Calculated properties

According to r2SCAN+rVV10, the band of the bend of SiH bonded to two N and O (the lower in wavenumber of 2 such; one mode per cell) at the reacting site after the step O-SiMe3* + SiH(NMe2)3 → O-SiH(NMe2)2* + SiMe3(NMe2) (earlier: SiMe3(NMe2) binds at O-H and loses NMe2 as HNMe2) on α-cristobalite SiO2(101) with a single-silanol density of 4.9 nm⁻² (slab model with a cell area of 1.6 nm²) (remark: such values missed their lab check in r2SCAN+rVV10; the product may have lower forms) has a ν̃_harm of 842 cm-1.